a-In-Ga-O (cation ratio In:Ga = 3:1), O atom (bonded to 3 In; 1.81 Å from the defect) at interstitial H (charge -1; as a hydroxyl; nearest metals In at 2.5 Å, In at 2.5 Å, In at 2.8 Å, In at 3.0 Å and In at 3.1 Å); LAK on r2SCAN geometries (remark: such values missed their lab check; a learned potential made the glass; it may ionize in a larger cell; metals trap two of the electrons, and in HSE06 such forms are almost never as stable as charge +1; includes a lasting rearrangement of the glass); ¹⁷O NMR quadrupolar coupling parameter C_Q: 4.32 MHz
zinc blende AlN co-doped with 12.5% Mg and 12.5% Si on the cation sites, σ = 0, single SQS configuration, Al36Mg6Si6N48; r2SCAN+rVV10; ECN(N): 3.8; average bond length of N: 1.877 Å
a free-standing (010) film of 6 cation layers cut from polar orthorhombic (Pca21) Hf0.5Zr0.5O2, polar axis c, Hf and Zr in alternate planes, at -3% biaxial strain, bare; r2SCAN on r2SCAN+rVV10 geometries (remark: not checked against measurements); surface energy per unit area (mean of both faces, relative to the equally strained crystal): 1.9 J m⁻²; energy relative to the unstrained bulk monoclinic (P21/c) phase: 653.4 meV per cation; relative energy of the identically strained bulk counterpart (unstrained monoclinic P21/c bulk taken as zero): 149.3 meV per cation; absolute difference in E_vac between the top and bottom surfaces: 0.00 eV
freestanding (100)-oriented antipolar Pbca ZrO2 thin film with a thickness of 6 cation layers, planes indexed using lattice constants 10.1, 5.3, 5.1 Å, after adsorption of 2 HF on each face of the 27 Å² cell; LDA on r2SCAN+rVV10 geometries (remark: not checked against measurements; sensitive to the arrangement of H); absolute difference in E_vac between the top and bottom surfaces: 0.00 eV